At the r²SCAN level, polar orthorhombic (Pca21) HfO2 with Ca on 6.25% of the cation sites and W on 6.25% of the cation sites (stress-free, one quasi-random Hf28Ca2W2O64 cell, uniform polarization reversal with oxygen crossing the cation planes, through Pbcm) (remark: the same calculation in r2SCAN+rVV10 missed its lab check; real films switch at far lower fields) shows a forward intrinsic coercive field (maximum-slope estimate from the switching path) of 19.0 MV/cm and an Ec (intrinsic, max. path slope, backward) of 18.5 MV/cm.

According to rev-vdW-DF2, CpH adsorbed on Al-terminated Ni2Al3(10-11) (remark: this method missed its lab check) has an energy of adsorption (negative = exothermic) of -1.99 eV and a formation energy (reference species: CH4(g), H2(g)) of 4.01 eV.